First-principles data

Compound	Space group	Method	Bulk modulus [GPa]
orthorhombic Ba4Ti3O10	Fmm2	DFT-r2SCAN	105
Nb3Rh	Pm-3n	DFT-r2SCAN	214